Formula & Space group & Theory & Calculated least direct gap by G0W0 with spin-orbit coupling [eV] & Calculated excess of the least direct gap over the band gap by G0W0 with spin-orbit coupling [eV] \\
\hline
La$_{4}$O$_{4}$Se$_{3}$ & C2/m & G0W0@r2SCAN (with r2SCAN's spin-orbit coupling added) & 2.24 & 0.13 \\
La4O5Se2 & C2/m & G0W0@r2SCAN (with r2SCAN's spin-orbit coupling added) & 2.34 & 0.13 \\